Computed values

LDA against the same mixture relaxed again run on Fe2LaGe2 in No. 139, compare: mixture finished: energy above the competing phase assemblage in the local-density approximation = -93 meV/atom
LDA against the same mixture relaxed again run on Sn8PtSr7O24 in No. 99, compare: mixture finished: energy above the competing phase assemblage in the local-density approximation = 64 meV/atom
LDA against the same mixture relaxed again run on Sr3Y8CuF32 in Cm, compare: mixture finished: energy above the competing phase assemblage in the local-density approximation = 64 meV/atom
LDA against the same mixture relaxed again run on IrYSi in No. 62, compare: mixture finished: energy above the competing phase assemblage in the local-density approximation = -38 meV/atom
LDA against the same mixture run on Ga3Pt5 in No. 65, compare: mixture finished: energy above the competing phase assemblage in the local-density approximation = 4 meV/atom
LDA against the same mixture relaxed again run on Zr5N6 in No. 164, compare: mixture finished: energy above the competing phase assemblage in the local-density approximation = 63 meV/atom
LDA against the same mixture relaxed again run on CaPtSiO5 in P-1, compare: mixture finished: energy above the competing phase assemblage in the local-density approximation = 42 meV/atom
LDA against the same mixture relaxed again run on ZnIn6Al2SnN10 in P1, compare: mixture finished: energy above the competing phase assemblage in the local-density approximation = 21 meV/atom